Within r²SCAN, a Ga atom (bonded to 4 O; 3.91 Å from the defect) at interstitial H (charge -1; as H on metal; nearest metals In at 1.8 Å, Zn at 2.7 Å, Zn at 2.7 Å, Ga at 2.9 Å and Ga at 3.3 Å) in low-density a-InGaZnO₄ model with ρ = 5.24 g·cm⁻³ (remark: not checked against measurements; a learned potential made the glass; usually not the lowest form at this charge; without the cell's charged background, about 0.2 eV higher per unit of positive charge; with the core hole its sign may differ) is found to have an initial-state Ga 1s binding-energy shift (relative to its element's mean in the defect-free film) of -0.53 eV and an initial-state Ga 1s binding-energy shift (relative to the same atom without the defect) of -0.06 eV.